First-principles data

crystal  space group  system  functional  average outward displacement of the defect's nearest neighbors [Å]  displacement d_max of the most displaced host atom [Å]
cubic LaB6  No. 221  neutral boron vacancy defect (Vac_{B}), 28-atom simulation cell  PBEsol  -0.022  0.035
SiGe  Pmm2  neutral Si vacancy (site 3 of 4), 24-atom cell  LDA  -0.521  1.566
Cu2GeSe3  Cc  neutral Cu-on-Ge antisite, 36-atom cell  r2SCAN  -0.047  0.104
marcasite-type RuSb2  -  neutral antimony on the ruthenium site (Sb_{Ru}), (001)-oriented, in-plane biaxial strain of -2.4%, supercell size 24 atoms  PBE  0.257  0.378
hexagonal HfZrN2  No. 187  neutral nitrogen vacancy defect (Vac_{N}), 36-atom simulation cell  PBE  0.034  0.092
rhombohedral Ga4P3As  No. 166  neutral phosphorus on the gallium site (P_{Ga}) (next to 1 Ga and 3 P), 32-atom simulation cell  PBE  -0.001  0.076
L12 MnNi3  Pm-3m  neutral Mn vacancy, 32-atom cell  PBE  -0.043  0.043
monoclinic Ba2SrTi3O9  No. 6  neutral oxygen vacancy defect (Vac_{O}) (site 1 of 9), 30-atom simulation cell  r2SCAN  0.115  0.228
rhombohedral HgSnCO  No. 160  neutral carbon vacancy defect (Vac_{C}), 64-atom simulation cell  r2SCAN  -0.032  0.195
RhCuAl4  I422  neutral Al-on-Cu antisite, 24-atom cell  PBE  0.074  0.123
rhombohedral Ba3TiMoO8  No. 160  neutral barium vacancy defect (Vac_{Ba}) (6-fold site), 26-atom simulation cell  PBEsol  0.127  0.153
tetragonal YLuB4C4  No. 83  neutral yttrium on the lutetium site (Y_{Lu}), 40-atom simulation cell  r2SCAN  0.015  0.020